DFT results

According to optB86b-vdW, the (110) surface of MnAl (Pm-3m) (10.3 Å film) (remark: doubtful: it includes the strain energy of another functional's geometry) has a specific surface energy of 2.0 J m⁻².

At the DFT (r2SCAN) level, the (100) surface of Zr2PdH2 (I4/mmm) (9.5 Å film) shows a specific surface energy of 1.8 J m⁻².

According to EAM (force field), TiAgAl2 (100) (#119) (3.9 Å thick) has a specific surface energy of 1.1 J m⁻².

At the r²SCAN+SOC level, BaAlGeF (101) (#129) (3.9 Å thick) (remark: doubtful: it includes the strain energy of another functional's geometry) shows a specific surface energy of 0.7 J m⁻².

According to DFT (r2SCAN), Ag2ZrCl6 (0001) (#148) (5.8 Å thick) has a specific surface energy of 0.0 J m⁻².

At the DFT (r2SCAN) level, CaZnOS (11-20) (#186) (9.3 Å thick) shows a specific surface energy of 0.8 J m⁻².

At the hybrid DFT (HSE06) level, Ru4GeSi3 (110) (#123) (10.4 Å thick) (remark: doubtful: it includes the strain energy of another functional's geometry) shows a specific surface energy of 1.8 J m⁻².

At the vdW-DF3-opt1 level, L12 TaRh3 (111) (#221) (4.4 Å thick) (remark: doubtful: it includes the strain energy of another functional's geometry) shows a specific surface energy of 2.7 J m⁻².

At the r²SCAN+SOC level, MgAl2GeN4 (100) (#121) (4.5 Å thick) (remark: doubtful: it includes the strain energy of another functional's geometry) shows a specific surface energy of 3.7 J m⁻².

At the r²SCAN+rVV10 level, Fe7Ir (100) (#139) (4.0 Å thick) (remark: doubtful: it includes the strain energy of another functional's geometry) shows a specific surface energy of 2.8 J m⁻².

At the PET-MAD-S 1.6 (machine-learned potential) level, MgSc2Sn2 (100) (#127) (7.4 Å thick) shows a specific surface energy of 1.2 J m⁻².

At the DFT (LDA) level, the (110) surface of Ca2Ge3O8 (C2/m) (10.3 Å film) (remark: doubtful: it includes the strain energy of another functional's geometry) shows a specific surface energy of 1.3 J m⁻².